Computed values

Calculations on CaAu2GaGe (No. 129) with r2SCAN meta-GGA yield a number of 5d electrons per gold atom in filled states of 9.6, a gold 5d band centre (filled states only, Fermi level at zero) of -5.24 eV, a number of 4s electrons per gallium atom in filled states of 1.3, a gallium 4s band centre (filled states only, Fermi level at zero) of -6.47 eV, a number of 4p electrons per gallium atom in filled states of 2.5 and a gallium 4p band centre (filled states only, Fermi level at zero) of -3.34 eV.
With r2SCAN meta-GGA, we obtain for La3GaSi (No. 11) a number of 5d electrons per lanthanum atom in filled states of 2.2, a lanthanum 5d band centre (filled states only, Fermi level at zero) of -1.54 eV, a number of 4f electrons per lanthanum atom in filled states of 0.1, a lanthanum 4f band centre (filled states only, Fermi level at zero) of -1.08 eV, a number of 4s electrons per gallium atom in filled states of 1.2 and a gallium 4s band centre (filled states only, Fermi level at zero) of -5.88 eV.
Calculations on YMg2Au4Zn (No. 166) with r2SCAN meta-GGA yield a number of 4d electrons per yttrium atom in filled states of 2.2, an yttrium 4d band centre (filled states only, Fermi level at zero) of -2.54 eV, a number of 5d electrons per gold atom in filled states of 9.7, a gold 5d band centre (filled states only, Fermi level at zero) of -5.02 eV, a number of 3d electrons per zinc atom in filled states of 10 and a zinc 3d band centre (filled states only, Fermi level at zero) of -7.72 eV.
Calculations on La6Ga5Al (No. 71) with r2SCAN meta-GGA yield a number of 4p electrons per gallium atom in filled states of 1.9, a gallium 4p band centre (filled states only, Fermi level at zero) of -1.41 eV, a number of 3p electrons per aluminum atom in filled states of 1.9 and an aluminum 3p band centre (filled states only, Fermi level at zero) of -1.42 eV.
Calculations on HfZr2Ni3PdAs4 (Pm) with r2SCAN meta-GGA yield a number of 5d electrons per hafnium atom in filled states of 3.1, a hafnium 5d band centre (filled states only, Fermi level at zero) of -3.26 eV, a number of 4d electrons per zirconium atom in filled states of 3.1, a zirconium 4d band centre (filled states only, Fermi level at zero) of -3.07 eV, a number of 3d electrons per nickel atom in filled states of 8.9 and a nickel 3d band centre (filled states only, Fermi level at zero) of -2.25 eV.
Calculations on TlCdPuBr6 (No. 163) with r2SCAN+U yield a number of 6s electrons per thallium atom in filled states of 2.0, a DOS-weighted average of E − E_VBM over occupied Tl 6s states of -3.68 eV, a number of 6p electrons per thallium atom in filled states of 0.7, a number of 4d electrons per cadmium atom in filled states of 10, a DOS-weighted average of E − E_VBM over occupied Cd 4d states of -7.74 eV and a number of 6d electrons per plutonium atom in filled states of 1.8.
With r2SCAN meta-GGA, we obtain for Ag2HfSn (P4/mmm) a number of 4d electrons per silver atom in filled states of 9.8, a silver 4d band centre (filled states only, Fermi level at zero) of -4.93 eV, a number of 5d electrons per hafnium atom in filled states of 3.2, a hafnium 5d band centre (filled states only, Fermi level at zero) of -2.10 eV, a number of 5s electrons per tin atom in filled states of 1.4 and a tin 5s band centre (filled states only, Fermi level at zero) of -7.74 eV.
With r2SCAN meta-GGA, we obtain for NiPd3Sb2 (Cmc21) a number of 3d electrons per nickel atom in filled states of 9.0, a nickel 3d band centre (filled states only, Fermi level at zero) of -1.78 eV, a number of 4d electrons per palladium atom in filled states of 9.4, a palladium 4d band centre (filled states only, Fermi level at zero) of -3.24 eV, a number of 5s electrons per antimony atom in filled states of 1.6 and an antimony 5s band centre (filled states only, Fermi level at zero) of -10.28 eV.
Calculations on PbSnTe2 (No. 166) with r2SCAN+rVV10 yield a number of 5s electrons per tellurium atom in filled states of 1.8, a DOS-weighted average of E − E_VBM over occupied Te 5s states of -11.31 eV, a number of 5p electrons per tellurium atom in filled states of 4.4 and a DOS-weighted average of E − E_VBM over occupied Te 5p states of -2.70 eV.
Calculations on LaAg4Zn2 (No. 139) with r2SCAN meta-GGA yield a number of 3d electrons per zinc atom in filled states of 10 and a zinc 3d band centre (filled states only, Fermi level at zero) of -7.50 eV.
With r2SCAN meta-GGA, we obtain for ScHfCu2Sn2 (P3m1) a number of 3d electrons per scandium atom in filled states of 2.0, a scandium 3d band centre (filled states only, Fermi level at zero) of -2.23 eV, a number of 5d electrons per hafnium atom in filled states of 3.2, a hafnium 5d band centre (filled states only, Fermi level at zero) of -2.67 eV, a number of 3d electrons per copper atom in filled states of 9.7 and a copper 3d band centre (filled states only, Fermi level at zero) of -3.88 eV.
Calculations on Zn5GaAl2 (No. 55) with r2SCAN meta-GGA yield a number of 3p electrons per aluminum atom in filled states of 2.9 and an aluminum 3p band centre (filled states only, Fermi level at zero) of -4.42 eV.
Calculations on LaPtSn2 (No. 71) with r2SCAN meta-GGA yield a number of 5s electrons per tin atom in filled states of 1.4, a tin 5s band centre (filled states only, Fermi level at zero) of -7.72 eV, a number of 5p electrons per tin atom in filled states of 2.7 and a tin 5p band centre (filled states only, Fermi level at zero) of -3.05 eV.
Calculations on K2NaCrBr6 (P21/c) with r2SCAN+U+rVV10 yield a number of 3p electrons per potassium atom in filled states of 6.0, a DOS-weighted average of E − E_VBM over occupied K 3p states of -11.68 eV, a number of 3d electrons per chromium atom in filled states of 4.5, a DOS-weighted average of E − E_VBM over occupied Cr 3d states of -1.96 eV, a number of 4p electrons per bromine atom in filled states of 5.6 and a DOS-weighted average of E − E_VBM over occupied Br 4p states of -1.21 eV.
With r2SCAN+rVV10, we obtain for AgSn2As3 (Cc) a number of 4d electrons per silver atom in filled states of 9.8, a silver 4d band centre (filled states only, Fermi level at zero) of -4.62 eV, a number of 5s electrons per tin atom in filled states of 1.3, a tin 5s band centre (filled states only, Fermi level at zero) of -8.39 eV, a number of 5p electrons per tin atom in filled states of 2.2 and a number of 4s electrons per arsenic atom in filled states of 1.7.
Calculations on RbK3Os2O6 (No. 147) with r2SCAN meta-GGA yield a number of 2p electrons per oxygen atom in filled states of 4.9 and a DOS-weighted average of E − E_VBM over occupied O 2p states of -4.26 eV.
Calculations on Sc4RhBi (No. 11) with r2SCAN meta-GGA yield a number of 6p electrons per bismuth atom in filled states of 4.0 and a bismuth 6p band centre (filled states only, Fermi level at zero) of -3.27 eV.
Calculations on La2Rh3PtAs4 (No. 115) with r2SCAN meta-GGA yield a number of 5d electrons per lanthanum atom in filled states of 2.2, a lanthanum 5d band centre (filled states only, Fermi level at zero) of -2.81 eV, a number of 4f electrons per lanthanum atom in filled states of 0.2, a lanthanum 4f band centre (filled states only, Fermi level at zero) of -1.95 eV, a number of 4d electrons per rhodium atom in filled states of 8.3 and a rhodium 4d band centre (filled states only, Fermi level at zero) of -2.90 eV.
Calculations on Cs2NiIrO6 (No. 164) with r2SCAN+U yield a number of 2p electrons per oxygen atom in filled states of 4.8 and a DOS-weighted average of E − E_VBM over occupied O 2p states of -2.75 eV.
With r2SCAN meta-GGA, we obtain for Cs3MgF5 (No. 140) a number of 5p electrons per cesium atom in filled states of 5.9, a DOS-weighted average of E − E_VBM over occupied Cs 5p states of -5.61 eV, a number of 2p electrons per fluorine atom in filled states of 5.8 and a DOS-weighted average of E − E_VBM over occupied F 2p states of -1.71 eV.
Calculations on CsRb2AgF6 (P21/c) with r2SCAN meta-GGA yield a number of 5p electrons per cesium atom in filled states of 5.9, a DOS-weighted average of E − E_VBM over occupied Cs 5p states of -5.85 eV, a number of 4p electrons per rubidium atom in filled states of 6.0, a DOS-weighted average of E − E_VBM over occupied Rb 4p states of -8.21 eV, a number of 4d electrons per silver atom in filled states of 8.9 and a DOS-weighted average of E − E_VBM over occupied Ag 4d states of -3.42 eV.
With r2SCAN+rVV10, we obtain for Li2SrCaBr6 (No. 146) a number of 4p electrons per bromine atom in filled states of 5.8 and a DOS-weighted average of E − E_VBM over occupied Br 4p states of -1.15 eV.
Calculations on novgorodovaite (Ca2(C2O4)Cl2·2H2O) with r2SCAN meta-GGA yield a number of 3p electrons per chlorine atom in filled states of 5.7 and a DOS-weighted average of E − E_VBM over occupied Cl 3p states of -1.06 eV.
With r2SCAN meta-GGA, we obtain for Ni3Pd2Pt (No. 2) a number of 3d electrons per nickel atom in filled states of 8.7, a nickel 3d band centre (filled states only, Fermi level at zero) of -2.07 eV, a number of 4d electrons per palladium atom in filled states of 9.3, a palladium 4d band centre (filled states only, Fermi level at zero) of -3.19 eV, a number of 5d electrons per platinum atom in filled states of 9.0 and a platinum 5d band centre (filled states only, Fermi level at zero) of -3.64 eV.